1. F$_4$O$_5$Sr$_3$Ti$_2$ in I4/mmm: r2SCAN electron effective mass in the ab plane 0.44 m0
2. Mg2Sn2AsP3 in C2: r2SCAN+rVV10 m$_e$* at 18° from a 0.16 m0, m$_e$*[010] 0.17 m0, m$_e$* at 18° from the ab-plane normal 0.17 m0
3. C$_4$H$_{20}$B$_{20}$Te$_4$ in P$\bar{1}$: r2SCAN+rVV10 electron effective mass m$_e$* at 11° to [110] 1.2 m0, electron effective mass m$_e$* at 20° to [1$\bar{1}$$\bar{1}$] 1.8 m0, electron effective mass m$_e$* at 21° to [1$\bar{1}$1] 3.3 m0
4. ClCoSe in P3m1: r2SCAN+rVV10 electron effective mass in the ab plane 1.2 m0, m$_e$* along c 1.8 m0
5. C$_{36}$H$_{30}$As$_2$N$_2$O$_4$Pd in P$\bar{1}$: r2SCAN+rVV10 electron effective mass at 24° from the b axis 5.0 m0, m$_e$* at 3° from c 6.4 m0, electron mass in a direction 4° away from the perpendicular to the b–c plane 33 m0
6. Au$_2$CuKS$_2$ in C2/m: r2SCAN+rVV10 m$_e$*[010] 0.26 m0, m$_e$* at 17° from a 0.40 m0, m$_e$* at 17° from the ab-plane normal 1.1 m0
7. C$_{15}$H$_{11}$FO in P$\bar{1}$: r2SCAN+rVV10 electron effective mass at 5° from the normal to the ac plane 3.1 m0, m$_e$* at 3° from a 29 m0
8. S$_4$SrY$_2$ in Cmcm: r2SCAN+rVV10 effective electron mass in the a direction 0.30 m0, m$_e$*[010] 0.70 m0, m$_e$* along c 1.4 m0
9. Au$_2$Br$_4$Cd in I$\bar{4}$2m: r2SCAN+rVV10 electron effective mass in the ab plane 0.20 m0, m$_e$* along c 0.25 m0
10. C2H5N3NaO4PS in P-1: r2SCAN+rVV10 electron effective mass at 7° from the b axis 2.1 m0, electron effective mass m$_e$* at 29° to [10$\bar{1}$] 11 m0, electron effective mass m$_e$* at 14° to [101] 17 m0
11. Ga$_2$NiO$_4$ in R3m: r2SCAN+U electron effective mass in the ab plane 0.29 m0, m$_e$* along c 0.26 m0
12. Ca$_2$F$_8$HgSr in Pmmm: r2SCAN effective electron mass in the a direction 0.77 m0, m$_e$*[010] 0.77 m0, m$_e$* along c 1.3 m0
13. CrLuO$_6$Sr$_3$ in R$\bar{3}$c: r2SCAN+U electron effective mass in the ab plane 2.9 m0, m$_e$* along c 1.6 m0
14. tetragonal OsRb2OCl5 in I4mm: r2SCAN+rVV10 electron effective mass in the ab plane 4.8 m0, m$_e$* along c 2.5 m0
15. MgMn3(P2O7)2 in P21/c: r2SCAN+U m$_e$* at 5° from a 0.53 m0, m$_e$*[010] 0.55 m0, m$_e$* at 5° from the ab-plane normal 0.58 m0
16. Ca2OSe in P4/nmm: r2SCAN electron effective mass in the ab plane 0.34 m0, m$_e$* along c 1.5 m0